Calculated properties

* TiN(100) (bare) versus OH-terminated a-SiO$_2$ at 4.1 per nm², initial uptake of hydridodimethylaluminium with no inhibitor, 10 Pa precursor partial pressure: transition-state theory on rev-vdW-DF2//r²SCAN+rVV10 (no better than guessing on published processes) (remark: this method missed its lab check on sticking probabilities; first steps on ideal surfaces, not a film's selectivity; one patch of a glass that a learned potential made; the slab has a lower form; this approach missed its lab check on selectivity; uptake on TiN(100) may be too high) log10 of the uptake rate on TiN(100) over that on SiO2 (150 °C) 0.0, log10 of the uptake rate on TiN(100) over that on SiO2 (250 °C) 0.0